Cl2La3Si3 (space group No. 12) by r²SCAN+SOC (remark: The undoped crystal's own electrons and holes change the coefficient by 10 μV/K or more up to 10²¹ per cm³ at 300 K, up to 10²¹ at 600 K and up to 10²¹ at 900 K, and the second set's often at heavier doping and lower temperature too. Those values, of which some even have their sign reversed, hang on the overlap, and on giving electrons and holes the same relaxation time. r2SCAN can close a real gap. HSE06 gives these bands no gap) -> intrinsic conductivity per relaxation time σ/τ at 600 K along the second most conductive axis 38 ×10¹⁸ per Ω m s
MoS6W2 (space group No. 156) by r²SCAN+SOC (remark: The undoped crystal's own electrons and holes change the coefficient by 10 μV/K or more up to 10¹⁸ per cm³ at 900 K, and the second set's often at heavier doping and lower temperature too. Those values hang on the gap, and on giving electrons and holes the same relaxation time. r2SCAN usually makes a gap too narrow. HSE06 gives these bands a gap of 1.35 eV) -> ratio of c-axis electrical conductivity to relaxation time at 600 K without doping 6.4e-05 ×10¹⁸ per Ω m s, ratio of c-axis electrical conductivity to relaxation time at 900 K without doping 0.0028 ×10¹⁸ per Ω m s
bismuth tungstate (Bi2WO6) (space group No. 136) by HSE06+SOC -> σ/τ at zero doping and T = 900 K 2.3e-05 ×10¹⁸ per Ω m s
antimony trisulfide (Sb2S3) (space group No. 166) by HSE06+SOC -> σa/τ (undoped, 300 K) 2.2e-06 ×10¹⁸ per Ω m s, ratio of c-axis electrical conductivity to relaxation time at room temperature without doping 7.5e-07 ×10¹⁸ per Ω m s
Ba3OSi (space group No. 74) by HSE06+SOC -> ratio of c-axis electrical conductivity to relaxation time at room temperature without doping 0.0018 ×10¹⁸ per Ω m s, ratio of c-axis electrical conductivity to relaxation time at 600 K without doping 0.14 ×10¹⁸ per Ω m s, ratio of c-axis electrical conductivity to relaxation time at 900 K without doping 0.75 ×10¹⁸ per Ω m s
perovskite barium hafnium sulfide by HSE06+SOC -> σ/τ at zero doping and T = 900 K 5.5e-05 ×10¹⁸ per Ω m s
AgCu2S4Sb (space group No. 121) by HSE06+SOC -> σa/τ (undoped, 600 K) 0.0026 ×10¹⁸ per Ω m s, σa/τ (undoped, 900 K) 0.054 ×10¹⁸ per Ω m s, ratio of c-axis electrical conductivity to relaxation time at 600 K without doping 0.0034 ×10¹⁸ per Ω m s, ratio of c-axis electrical conductivity to relaxation time at 900 K without doping 0.067 ×10¹⁸ per Ω m s
BaSe4SrTi (space group No. 11) by r²SCAN+SOC -> relaxation-time-normalized electrical conductivity of the undoped crystal along its most conductive axis at 900 K 9.1e-05 ×10¹⁸ per Ω m s, intrinsic conductivity per relaxation time σ/τ at 900 K along the second most conductive axis 1.8e-05 ×10¹⁸ per Ω m s, undoped electrical conductivity normalised by relaxation time τ (third principal axis, 900 K) 7.8e-06 ×10¹⁸ per Ω m s
Cu2S2SeZr (space group No. 12) by r²SCAN+SOC (remark: The undoped crystal's own electrons and holes change the coefficient by 10 μV/K or more up to 10¹⁸ per cm³ at 600 K and up to 10¹⁹ at 900 K, and the second set's often at heavier doping and lower temperature too. Those values hang on the gap, and on giving electrons and holes the same relaxation time. r2SCAN usually makes a gap too narrow. HSE06 gives these bands a gap of 1.23 eV) -> σ/τ at zero doping and T = 300 K 3.6e-06 ×10¹⁸ per Ω m s
NbP2S8 (space group No. 64) by r²SCAN+SOC (remark: The undoped crystal's own electrons and holes change the coefficient by 10 μV/K or more up to 10¹⁸ per cm³ at 900 K, and the second set's often at heavier doping and lower temperature too. Those values hang on the gap, and on giving electrons and holes the same relaxation time. r2SCAN usually makes a gap too narrow. HSE06 gives these bands a gap of 2.25 eV; The holes are so heavy that they may hop rather than move in bands, which the calculation assumes) -> relaxation-time-normalized electrical conductivity of the undoped crystal parallel to the b axis at 900 K 0.00061 ×10¹⁸ per Ω m s
Mo2Se6W (space group No. 156) by HSE06+SOC -> σa/τ (undoped, 600 K) 3.6e-05 ×10¹⁸ per Ω m s, ratio of c-axis electrical conductivity to relaxation time at 600 K without doping 5.7e-06 ×10¹⁸ per Ω m s, ratio of c-axis electrical conductivity to relaxation time at 900 K without doping 0.00057 ×10¹⁸ per Ω m s
O6Se2Te (space group No. 14) by r²SCAN+SOC -> relaxation-time-normalized electrical conductivity of the undoped crystal along its most conductive axis at 900 K 2.9e-05 ×10¹⁸ per Ω m s, intrinsic conductivity per relaxation time σ/τ at 900 K along the second most conductive axis 2.9e-05 ×10¹⁸ per Ω m s, undoped electrical conductivity normalised by relaxation time τ (third principal axis, 900 K) 3.6e-06 ×10¹⁸ per Ω m s
SbTe (space group No. 164) by r²SCAN+SOC (remark: The undoped crystal's own electrons and holes change the coefficient by 10 μV/K or more up to 10¹⁹ per cm³ at 300 K, up to 10²⁰ at 600 K and up to 10²⁰ at 900 K, and the second set's often at heavier doping and lower temperature too. Those values hang on the overlap, and on giving electrons and holes the same relaxation time. r2SCAN can close a real gap. HSE06 gives these bands no gap) -> ratio of c-axis electrical conductivity to relaxation time at room temperature without doping 2.6 ×10¹⁸ per Ω m s, ratio of c-axis electrical conductivity to relaxation time at 600 K without doping 3.1 ×10¹⁸ per Ω m s, ratio of c-axis electrical conductivity to relaxation time at 900 K without doping 4.8 ×10¹⁸ per Ω m s
SSb2Se2 (space group No. 166) by r²SCAN+SOC (remark: The undoped crystal's own electrons and holes change the coefficient by 10 μV/K or more up to 10¹⁸ per cm³ at 300 K, up to 10¹⁹ at 600 K and up to 10²⁰ at 900 K, and the second set's often at heavier doping and lower temperature too. Those values hang on the gap, and on giving electrons and holes the same relaxation time. r2SCAN usually makes a gap too narrow. HSE06 gives these bands a gap of 0.18 eV) -> σ/τ at zero doping and T = 900 K 1.9 ×10¹⁸ per Ω m s
O2Sc2Se (space group No. 194) by HSE06+SOC -> σ/τ at zero doping and T = 900 K 2.2e-05 ×10¹⁸ per Ω m s
Ba2Sc2O5 (space group P4/mmm) by r²SCAN+SOC -> σ/τ at zero doping and T = 900 K 5e-05 ×10¹⁸ per Ω m s
Ba2InSe5Y (space group No. 36) by HSE06+SOC -> σ/τ at zero doping and T = 900 K 2.9e-05 ×10¹⁸ per Ω m s
ordered BaZr0.5Ti0.5S3 (space group No. 166) by HSE06+SOC -> σa/τ (undoped, 300 K) 4e-06 ×10¹⁸ per Ω m s, ratio of c-axis electrical conductivity to relaxation time at room temperature without doping 3.8e-06 ×10¹⁸ per Ω m s
ordered Cd0.8Zn0.2Te (space group No. 160) by HSE06+SOC -> σ/τ at zero doping and T = 600 K 1.1e-05 ×10¹⁸ per Ω m s
Ba3S2Te (space group No. 164) by HSE06+SOC -> σa/τ (undoped, 900 K) 2.8e-05 ×10¹⁸ per Ω m s, ratio of c-axis electrical conductivity to relaxation time at 900 K without doping 1.9e-05 ×10¹⁸ per Ω m s
antifluorite magnesium plumbide by HSE06+SOC -> σ/τ at zero doping and T = 300 K 22 ×10¹⁸ per Ω m s, σ/τ at zero doping and T = 600 K 27 ×10¹⁸ per Ω m s, σ/τ at zero doping and T = 900 K 34 ×10¹⁸ per Ω m s
indium monotelluride (InTe) (space group No. 160) by r²SCAN+SOC (remark: The undoped crystal's own electrons and holes change the coefficient by 10 μV/K or more up to 10¹⁸ per cm³ at 900 K, and the second set's often at heavier doping and lower temperature too. Those values hang on the gap, and on giving electrons and holes the same relaxation time. r2SCAN usually makes a gap too narrow. HSE06 gives these bands a gap of 0.90 eV) -> σa/τ (undoped, 300 K) 4.1e-06 ×10¹⁸ per Ω m s, ratio of c-axis electrical conductivity to relaxation time at room temperature without doping 1.2e-05 ×10¹⁸ per Ω m s
lanthanum sulfide (La2S3) (space group No. 62) by r²SCAN+SOC (remark: The undoped crystal's own electrons and holes change the coefficient by 10 μV/K or more up to 10¹⁸ per cm³ at 900 K, and the second set's often at heavier doping and lower temperature too. Those values hang on the gap, and on giving electrons and holes the same relaxation time. r2SCAN usually makes a gap too narrow. HSE06 gives these bands a gap of 1.68 eV) -> σa/τ (undoped, 600 K) 2.3e-05 ×10¹⁸ per Ω m s, relaxation-time-normalized electrical conductivity of the undoped crystal parallel to the b axis at 600 K 2.1e-05 ×10¹⁸ per Ω m s, ratio of c-axis electrical conductivity to relaxation time at 600 K without doping 2.3e-05 ×10¹⁸ per Ω m s
InLaS3 (space group No. 62) by r²SCAN+SOC (remark: The undoped crystal's own electrons and holes change the coefficient by 10 μV/K or more up to 10¹⁸ per cm³ at 900 K, and the second set's often at heavier doping and lower temperature too. Those values hang on the gap, and on giving electrons and holes the same relaxation time. r2SCAN usually makes a gap too narrow. HSE06 gives these bands a gap of 1.79 eV) -> σa/τ (undoped, 600 K) 2.4e-05 ×10¹⁸ per Ω m s, relaxation-time-normalized electrical conductivity of the undoped crystal parallel to the b axis at 600 K 5e-05 ×10¹⁸ per Ω m s, ratio of c-axis electrical conductivity to relaxation time at 600 K without doping 1.2e-05 ×10¹⁸ per Ω m s